DFT results

| compound | space group | functional | remark | energy of formation [eV per atom] |
|---|---|---|---|---|
| Mg$_{5}$Cd$_{2}$S$_{7}$ | R3m, #160 | r2SCAN | - | -1.40 |
| W4Ru3Ir | Fmm2 | SG4 | - | -0.02 |
| GaRhRuMn | R3m, #160 | HSE06 | doubtful: it includes the strain energy of another functional's geometry | -0.57 |
| MoWSn$_{2}$S$_{8}$ | P3m1, #156 | rev-vdW-DF2 | - | -0.51 |
| Zn$_{2}$In$_{2}$O$_{5}$ | P$\bar{3}$m1, #164 | RPA@r2SCAN | - | -1.60 |
| SnKScS$_{4}$ | Imma, #74 | r2SCAN+D3(BJ)-ATM | - | -1.28 |
| MoFe3 | P63/mmc | r2SCAN | doubtful: it relaxed to a cell whose proportions differ from the given one's by over 8% | 0.33 |
| Ga$_{3}$Ti$_{5}$ | Cmmm, #65 | r2SCAN+SOC | - | -0.44 |